{"formula": "Nb5VN3(010) surface", "sg": "No. 8", "case": "film thickness 9.1 Å", "xc": "PBE", "avg. NN distance r_NN [Å]": 2.064, "slab thickness between the outermost nuclei [Å]": 7.522, "min. internuclear distance [Å]": 1.991}
{"formula": "InGaAsSb(11-20) surface", "sg": "No. 156", "case": "film thickness 4.3 Å", "xc": "PBEsol", "avg. NN distance r_NN [Å]": 2.499, "slab thickness between the outermost nuclei [Å]": 2.752, "min. internuclear distance [Å]": 2.408}
{"formula": "2H-AgCoO2", "sg": "P63/mmc", "case": "(11-20) surface, 7.1 Å film", "xc": "PBEsol", "avg. NN distance r_NN [Å]": 1.905, "slab thickness between the outermost nuclei [Å]": 5.591, "min. internuclear distance [Å]": 1.818}
{"formula": "HfZrC2(10-10) surface", "sg": "No. 166", "case": "film thickness 4.8 Å", "xc": "PBE", "avg. NN distance r_NN [Å]": 2.159, "slab thickness between the outermost nuclei [Å]": 3.483, "min. internuclear distance [Å]": 2.139}
{"formula": "PdSeS(010) surface", "sg": "No. 14", "case": "film thickness 11.5 Å", "xc": "PBEsol", "avg. NN distance r_NN [Å]": 2.266, "slab thickness between the outermost nuclei [Å]": 10.58, "min. internuclear distance [Å]": 2.080}
{"formula": "In3Al2GaSe4Te2", "case": "isolated sheet", "xc": "r2SCAN", "avg. NN distance r_NN [Å]": 2.532, "out-of-plane distance between the outermost atoms [Å]": 5.551, "unit cell dimension a [Å]": 4.002, "b-axis length [Å]": 20.70, "mean interatomic distance between gallium and its 4 nearest neighbouring atoms [Å]": 2.528, "mean interatomic distance between aluminum and its 4 nearest neighbouring atoms [Å]": 2.547}
{"formula": "MnP-type NiSi", "sg": "Pnma", "case": "(100) surface, 5.0 Å film", "xc": "LDA", "avg. NN distance r_NN [Å]": 2.243, "slab thickness between the outermost nuclei [Å]": 4.089, "min. internuclear distance [Å]": 2.227}
{"formula": "Li4SrN2(110) surface", "sg": "No. 141", "case": "film thickness 6.7 Å", "xc": "PBEsol", "avg. NN distance r_NN [Å]": 1.975, "slab thickness between the outermost nuclei [Å]": 5.589, "min. internuclear distance [Å]": 1.819}
{"formula": "indium(III) bromide", "case": "isolated sheet", "xc": "PBEsol", "avg. NN distance r_NN [Å]": 2.685, "out-of-plane distance between the outermost atoms [Å]": 3.108, "unit cell dimension a [Å]": 6.749, "mean interatomic distance between indium and its 6 nearest neighbouring atoms [Å]": 2.685}
{"formula": "scheelite-type calcium molybdate(001) surface", "sg": "No. 88", "case": "film thickness 5.7 Å", "xc": "PBEsol", "avg. NN distance r_NN [Å]": 1.860, "slab thickness between the outermost nuclei [Å]": 4.633, "min. internuclear distance [Å]": 1.748}
{"formula": "W2Te3S", "sg": "No. 8", "case": "isolated sheet, 2-layer-thick film", "xc": "r2SCAN+rVV10", "avg. NN distance r_NN [Å]": 2.563, "out-of-plane distance between the outermost atoms [Å]": 11.05, "mean spacing of neighbouring layers [Å]": 7.197}
{"formula": "Ni3Fe", "case": "(111) film, about 10 Å thick, with Pd for the outermost Ni", "xc": "PBE", "avg. NN distance r_NN [Å]": 2.481, "out-of-plane distance between the outermost atoms [Å]": 8.624, "separation between a replacement atom and the closest atom in the rest of the thin film [Å]": 2.523}
{"formula": "rock salt lithium chloride(110) surface", "case": "film thickness 9.0 Å", "xc": "r2SCAN", "avg. NN distance r_NN [Å]": 2.459, "slab thickness between the outermost nuclei [Å]": 7.316, "min. internuclear distance [Å]": 2.389}
{"formula": "FeCo2", "sg": "P-3m1", "case": "(0001) surface, 12.1 Å film", "xc": "PBEsol", "avg. NN distance r_NN [Å]": 2.453, "slab thickness between the outermost nuclei [Å]": 10.06, "min. internuclear distance [Å]": 2.443}
{"formula": "palladium(001) surface", "sg": "No. 225", "case": "film thickness 9.8 Å", "xc": "r2SCAN", "avg. NN distance r_NN [Å]": 2.749, "slab thickness between the outermost nuclei [Å]": 7.744, "min. internuclear distance [Å]": 2.747}
{"formula": "baddeleyite-type TaNO(001) surface", "case": "film thickness 10.3 Å", "xc": "PBE", "avg. NN distance r_NN [Å]": 1.979, "slab thickness between the outermost nuclei [Å]": 9.942, "min. internuclear distance [Å]": 1.919}